Computed values

Crystal	Space group	Case	Theory	Isomer shift against Ru metal (Ru) [mm/s]	Quadrupole coupling (Ru) [mm/s]	Field gradient Vzz (Ru) [×10²¹ V/m²]	Field gradient's asymmetry (Ru)
KRuH2Cl8	P-1, No. 2	99Ru Mössbauer effect	r2SCAN+rVV10	-0.15	-0.25	-3.25	0.66
RuAgSb6	C2/m, No. 12	99Ru Mössbauer effect	r2SCAN+rVV10	-0.46	0.21	2.75	0.43